First-principles data

compound  symmetry  system  functional  distance from the F atom to its nearest neighbour, Al (charge 0) [Å]  displacement of the F atom from the lattice site (charge 0) [Å]
zinc-blende AlP  F-43m  F on P's site  r2SCAN  1.87  1.21